Simulation summary

## monoclinic HfO₂ [P2₁/c], niobium–vacancy complex (Nb_Hf–V_O), lowest-energy configuration for each charge state
HSE06 hybrid DFT results
remark: not checked against measurements
V_rel (q = +1, EF = VBM): -3.9 Å^3
relaxation volume ΔV_rel of the +1 charge state, Fermi energy at the conduction band edge: -3.9 Å^3
dE_f/dε_∥ ((001) biaxial strain, tension positive, charge state +1, EF = E_VBM): 108 meV/%
strain sensitivity of the charged-state formation energy at the VBM, q = +1, uniaxial tensile stress along [100], signed per unit tensile strain: 56 meV/%

## zinc-blende InP [F-43m], Cl on P's site, charge +2
HSE06 (partly with r2SCAN force constants) + T-matrix results
remark: not checked against measurements; the defect's scattering is probably a little low; a charged defect's resonance can depend on the cell's size
frequency of the lowest phonon-scattering resonance, sharp or broad, determined from scattering phase shifts: 1.7 THz

## the reaction Mo(NH2)(PF3)4* → Mo(NH)(PF3)4* + H* on Mo/N-terminated β-Mo2N(001)
harmonic transition-state theory on r2SCAN+rVV10//rev-vdW-DF2 results
remark: the same calculation in rev-vdW-DF2 missed its lab check on barriers; a bond is so stretched that an adsorbate may be little more than its pieces
log10 kb (s⁻¹ per site, unit coverages) at 300 °C: 2.2

## amorphous indium zinc oxide with an atomic In:Zn ratio of 1:2, In atom (bonded to 6 O at 2.14 to 2.24 Å), pristine, quenched model 5
r2SCAN meta-GGA results
remark: such values missed their lab check, which had only other elements; a learned potential made the glass
¹¹⁵In nuclear quadrupole coupling constant (C_Q): -138 MHz
asymmetry ηQ of the quadrupole coupling tensor: 0.77

## Cl-for-S substitution in suspended single-layer penta-PdS₂
r2SCAN+rVV10 results
remark: such values missed their lab check
transition level ε(0/-) measured down from the CBM: 0.13 eV

## α-GaN, zinc–zinc complex (Zn_Ga–Zn_Ga), charge 0, spin 1, about Cs symmetry, nucleus: Ga with 4 N at 1.92 to 1.95 Å, 3.7 Å from the atom with the most spin, mean of 2 alike
PBEsol on HSE06 geometries results
remark: probably depends on the cell's size; the isotropic part lacks core polarization
isotropic hf interaction constant a of ⁶⁹Ga: -16.6 MHz
b(⁶⁹Ga) (axial hf term, A∥ = a + 2b): 0.55 MHz

## amorphous indium zinc oxide with an atomic In:Zn ratio of 2:1, Zn atom (bonded to 4 O at 1.97 to 2.09 Å), pristine, quenched model 3
r2SCAN meta-GGA results
remark: such values missed their lab check; a learned potential made the glass; the sign means little, as η is near 1
⁶⁷Zn NQCC (C_Q): 21.4 MHz
asymmetry ηQ of the quadrupole coupling tensor: 0.99

## rhombohedral Bi₂Se₃, copper interstitial, under the most favourable growth conditions for the dopant, Δμ_Cu = 0 eV relative to the elemental phase
r2SCAN+rVV10 with HSE06 band edges results
remark: a lower state may be missing; the defect may not keep this charge in a larger cell; not checked against measurements
formation energy in the +2 charge state with the Fermi level at the valence band maximum: 0.10 eV

## pristine Ir(111) slab, band of the antisymmetric C-H stretch of CH2 bonded to C and Ir (one mode per cell) at the reacting site after the step ZnEt* → Zn* + Et* (earlier: ZnEt2 dissociates at its bond to Et), lateral cell size 1.0 nm²
rev-vdW-DF2 results
remark: the product may have lower forms
bond length averaged over the stretching bonds: 1.103 Å

## amorphous InGaZnO_x (In/Ga/Zn molar ratio 4/1/1), In atom (bonded to 6 O; 2.89 Å from the defect) at interstitial H (charge -1; as H on metal; nearest metals In at 1.9 Å, In at 2.0 Å, In at 2.7 Å, In at 2.9 Å and In at 3.5 Å)
LAK on r2SCAN geometries results
remark: such values missed their lab check, which had only other elements; a learned potential made the glass; usually not the lowest form at this charge
¹¹⁵In nuclear quadrupole coupling constant (C_Q): -214 MHz

## an adatom of F on the Se face on free-standing monolayer WSSe (Janus 2H)
dielectric-dependent range-separated hybrid r2SCAN results
remark: such values missed their lab check
transition level ε(+/0) measured from the VBM: 0.26 eV
transition level ε(+/0) measured down from the CBM: 2.50 eV
ε(+1/0) − E_vac: -5.85 eV
transition level ε(0/-) measured from the VBM: 0.98 eV
transition level ε(0/-) measured down from the CBM: 1.78 eV
ε(0/-1) − E_vac: -5.13 eV

## fluorinated α-Al₂O₃(0001), θ(F) = 10.2 nm⁻², ligand transfer F* + SiCl(CH3)3 → Cl* + SiF(CH3)3, which hands Cl to a top Al atom (originally bonded to 2 O and 2 F), lateral cell area of 1.37 nm²
ωB97M-V//r2SCAN+rVV10 results
remark: r2SCAN+rVV10 missed its lab check on barriers; a more strongly bound state lies off this path; the starting site has a lower form
effective activation energy Ea,eff (largest uphill climb from any state to a later one, desorption included): 0.94 eV

## OH-terminated amorphous SiO₂ (4.1 OH nm⁻²), band of the rock of CH3 bonded to C (2 modes per cell) at the reacting site after the step O-H* + SiMe3(NEt2) → O-SiMe2(NEt2)* + CH4, lateral cell size 1.5 nm²
r2SCAN+rVV10 results
remark: one small patch, and a learned potential made the glass; the product may have lower forms
portion of the band attributable to the stated motion: 53 %

## amorphous gallium zinc oxide with an atomic Ga:Zn ratio of 5:1, O atom (bonded to 3 Ga; 2.69 Å from the defect) at an O vacancy (charge +2; the missing O was bonded to 2 Ga and 1 Zn; nearest metals Zn at 2.1 Å, Ga at 2.4 Å, Ga at 2.6 Å, Ga at 2.9 Å and Ga at 3.2 Å)
HSE06 on r2SCAN geometries results
remark: such values missed their lab check; a learned potential made the glass
nuclear quadrupole coupling constant C_Q of ¹⁷O: 6.79 MHz

## In at the coincidence interface of Mo(110) with O-terminated α-quartz SiO2(0001), one solute atom per 1.19 nm², matched at 17:6 surface cells, rotated by 4.7°, SiO2 strained by -0.9% and -4.3%
r2SCAN meta-GGA results
remark: not checked against measurements; an idealized interface, with no sites tried inside the SiO2; the partner has distorted
segregation energy at the most stable site, relative to a substitutional site in bulk Mo (negative = favorable segregation): -0.88 eV

## rhombohedral LaAlO₃, fluorine–vacancy complex (F_O–V_La), charge -2, atom: Al with 5 O at 1.86 to 1.91 Å and 1 F at 1.98 Å, 2.0 Å from the defect
r2SCAN ΔSCF results
remark: such values missed their lab check, which had only other elements
Al 2p BE shift vs. pristine crystal: 0.15 eV
initial-state contribution to the Al 2p core-level shift relative to the perfect crystal: 0.10 eV
core-hole screening component of the aluminum 2p XPS chemical shift vs. the defect-free crystal: 0.05 eV